Simulation summary

We ran DFT (r2SCAN) on Cd₂Zn₂PbGeO₈ (Pmm2, no. 25) (remark: doubtful: the cell and its end members may not have kept one structure) and found that its enthalpy of mixing ΔH_mix from the Pmma end members CdZnPbO₄ and CdZnGeO₄ is 19.38 meV atom⁻¹.